Calculated properties

At the r2SCAN level, H trapped at a vacancy in Ir in Fm-3m (H next to 3 Ir) shows a shortest hydrogen-iridium distance of 1.84 Å and a H offset from the closest perfect-lattice Ir position (a vacancy) of 1.27 Å.